C7H5FO2 (fluorobenzoic acid) in P21
functional: MS-PBEl
remark: doubtful: it includes the strain energy of another functional's geometry
formation energy: -0.34 eV atom⁻¹

CaAgAs in P-6m2
functional: PET-OMAD-S (machine-learned potential)
formation energy: -0.69 eV atom⁻¹

Ni3Sn-type Ti3In
functional: optB86b-vdW
formation energy: -0.15 eV atom⁻¹

AuNi2InSn4 in P-3m1
functional: r2SCAN
formation energy: -0.14 eV atom⁻¹

HfNb5AlN7 in I4mm
functional: MACE-MPA-0 (machine-learned potential)
formation energy: -1.09 eV atom⁻¹

ScBiH2ClI3 in P3m1
functional: LDA
remark: doubtful: it includes the strain energy of another functional's geometry
formation energy: -0.94 eV atom⁻¹

Mg2ZnCdO4 in P-1
functional: PBEsol
formation energy: -1.94 eV atom⁻¹

HgCu5 in P4/mmm
functional: LDA
formation energy: -0.05 eV atom⁻¹